1. CsCu2Sc3Te6 (space group C2/m): r2SCAN+rVV10 cell volume per atom 29.1 Å³/atom
2. tetragonal Mn$_{14}$FeCo (space group #123): r2SCAN meta-GGA average formation energy E$_f$ for a vacancy set 1.64 eV
3. tetragonal Pr$_3$Si$_2$(001) surface (space group #127): r2SCAN meta-GGA surface energy σ 1.09 J/m²
4. orthorhombic ScInS$_3$ (space group #36): G0W0 from r2SCAN (with r2SCAN's spin-orbit coupling added) computed minimum direct band gap (G0W0+SOC) 3.41 eV, computed energy difference between the lowest direct and fundamental quasiparticle gaps (G₀W₀ including spin–orbit coupling) 0.10 eV